Calculated properties

At the PBEsol (partly with r²SCAN force constants) + T-matrix and Boltzmann transport level, interstitial Li in 3C-SiC (F-43m) (charge +1, no free-carrier scattering, 1e20 defects/cm³, 300 K, relaxation-time approximation) (remark: the same calculation in r2SCAN missed its lab check on dopants that give free carriers; the defect's scattering is probably a little low; may not be converged in the phonon mesh) shows a phonon frequency at 50% cumulative lattice thermal conductivity of 4.5 THz and a cutoff phonon mean free path for 50% accumulation of κ_lat of 760 nm.
According to PBEsol (partly with r²SCAN force constants) + T-matrix and Boltzmann transport, a vanadium-for-aluminum substitution in wurtzite aluminum nitride (neutral, 2 unpaired electrons, 1e20 defects/cm³, 300 K, relaxation-time approximation) (remark: the same calculation in r2SCAN missed its lab check; leaves out scattering by the defect's spin or reorientation) has a phonon frequency at 50% cumulative lattice thermal conductivity of 3.6 THz and a cutoff phonon mean free path for 50% accumulation of κ_lat of 300 nm.